First-principles data

* CaMg2InO [#123]: DFT-r2SCAN V/N 18.5 Å³/atom
* Ca2Co3Pb [#166]: MACE-MPA-0 (machine-learned potential) V/N 18.8 Å³/atom
* titanium orthosilicate [#109]: DFT-PBEsol V/N 9.1 Å³/atom
* NbTaCo3Ag [#160]: MACE-MPA-0 (machine-learned potential) V/N 14.0 Å³/atom
* MnFe [#221]: MEAM (force field) V/N 12.0 Å³/atom
* MgTaAu2 [#123]: DFT-PBEsol V/N 17.1 Å³/atom
* IrGaSi [P2/m], 1 + 1 superlattice: PET-OMAD-S (machine-learned potential) V/N 14.6 Å³/atom
* Mg2RuCu [#123]: DFT-r2SCAN V/N 14.8 Å³/atom